Computed values

Crystal, Case, Theory, Remark, Quadrupole coupling C_Q of ¹⁷O [MHz]
InGaZnO4 (amorphous), "O atom (bonded to 2 In and 2 Zn at 2.00 to 2.20 Å), defect-free, quenched sample 1", r2SCAN with semicore states, such values missed their lab check; a learned potential made the glass, -1.79